Computed values

With DFT-r2SCAN, we obtain for the (10-13) face of In1 La1 Pt2 (space group P63/mmc) (outermost layer half a layer of In, subsurface LaPt2) an E_surf of 1.03 J/m2.

Calculations on the (0001) face of N1 Sn2 Ti6 (space group P-3m1) (outermost layer Ti3Sn, subsurface N) with DFT-r2SCAN yield an E_surf of 1.66 J/m2.

With DFT-r2SCAN, we obtain for the (100) face of F4 K1 Pr1 (space group Pnma) (outermost layer half a layer of F, subsurface 2 F and F) an E_surf of 0.61 J/m2.

Calculations on the (110) surface of La3GaO (space group Pm-3m) (ending in half a plane of La over LaGaO) with r2SCAN+rVV10 yield an E_surf of 1.15 J/m2.

With DFT-r2SCAN, we obtain for the (001) face of O5 Sc4 (space group I4/m) (outermost layer O5 Sc4, subsurface O5 Sc4) an E_surf of 1.10 J/m2.

Calculations on the (110) surface of Lu2Si2O7 (space group C2/m) (ending in 2 O over Lu) with DFT-r2SCAN yield an E_surf of 1.19 J/m2.

With r2SCAN+rVV10, we obtain for the (110) face of Sb4 Sc5 Te1 (space group I4/m) (outermost layer half a layer of ScTe, subsurface ScSb) an E_surf of 0.99 J/m2.

With DFT-r2SCAN, we obtain for the (101) face of zircon-type ScVO4 (space group I41/amd) (outermost layer Sc, subsurface 2 O) an E_surf of 0.82 J/m2.

Calculations on the (110) face of Cd1 Na1 O4 V1 (space group Cmcm) (outermost layer half a layer of Cd, subsurface O) with DFT-r2SCAN yield an E_surf of 0.79 J/m2.

With DFT-r2SCAN, we obtain for the (10-11) surface of Sr6GaN5 (space group P63/mcm) (ending in half a plane of GaN over Sr) an E_surf of 0.94 J/m2.

With DFT-r2SCAN, we obtain for the (001) face of As2 Cu1 Gd1 (space group P4/nmm) (outermost layer half a layer of As, subsurface Gd) an E_surf of 1.08 J/m2.

Calculations on the (100) face of Ba1 S3 Te1 (space group Pnma) (outermost layer Te, subsurface 3 S) with r2SCAN+rVV10 yield an E_surf of 0.39 J/m2.